[LAK] InVCGe in R3m (remark: doubtful: it includes the strain energy of another functional's geometry): formation energy per atom = 0.60 eV atom⁻¹
[PBEsol] LiZn₄PBi₂ in P4/mmm: formation energy per atom = 0.07 eV atom⁻¹
[r2SCAN] CaCH₂Se₃Cl in C2/m (remark: doubtful: it includes the strain energy of another functional's geometry): formation energy per atom = -0.54 eV atom⁻¹
[LDA] MgAl in Fd3̄m (remark: doubtful: it includes the strain energy of another functional's geometry): formation energy per atom = 0.04 eV atom⁻¹
[PBE] Mg₂Ge₃O₈ in P6₃mc: formation energy per atom = -1.99 eV atom⁻¹
[PET-OMat-S+D3(BJ) (machine-learned potential)] ordered Sb₀.₅As₂.₅Ga₂ in I4̄: formation energy per atom = -0.08 eV atom⁻¹
[PBEsol] ordered In₂.₅Al₀.₅NSb₂ in P3m1: formation energy per atom = 0.15 eV atom⁻¹
[PBE] Pb₂SnTiO₆ in R3m: formation energy per atom = -1.81 eV atom⁻¹
[PBE+U] RbLiCoO₂ in Cccm: formation energy per atom = -1.54 eV atom⁻¹
[revPBE] InGaAl₄N₆ in Cm (remark: doubtful: it includes the strain energy of another functional's geometry): formation energy per atom = -0.75 eV atom⁻¹
[PBE] Ag₂AuSn in Fm3̄m: formation energy per atom = 0.00 eV atom⁻¹
[PBEsol] Nb4Ge3C in P-43m: formation energy per atom = 0.61 eV atom⁻¹